| Crystal | Space group | Functional | Average volume per atom [Å³/atom] |
|---|---|---|---|
| CoPdNi2 | C2/m | PBE | 12.2 |